When orthorhombic Ta3B4 (Immm) is calculated with RPBE (remark: not checked against measurements), the ballistic conductance per area (across the (001) plane) is 0.611 ×10¹⁵ S/m², the ballistic conductance per area (across the (100) plane) is 0.793 ×10¹⁵ S/m², the ballistic conductance per area (across the (010) plane) is 0.709 ×10¹⁵ S/m², the ballistic conductance per area (across the (110) plane) is 0.713 ×10¹⁵ S/m², the ballistic conductance per area (across the (101) plane) is 0.786 ×10¹⁵ S/m² and the ballistic conductance per area (across the (011) plane) is 0.705 ×10¹⁵ S/m².